DFT results

According to DFT (r2SCAN), GdCoSi (P4/nmm) has an average atomic basin volume of gadolinium from Bader analysis of 19.8 Å3, an average atomic basin volume of cobalt from Bader analysis of 13.4 Å3 and an average atomic basin volume of silicon from Bader analysis of 19.4 Å3.
According to DFT (r2SCAN), monoclinic Co<sub>4</sub>CuGa<sub>11</sub> (P2/m) has an average atomic basin volume of cobalt from Bader analysis of 13.1 Å3, an average atomic basin volume of copper from Bader analysis of 14.1 Å3 and an average atomic basin volume of gallium from Bader analysis of 16.0 Å3.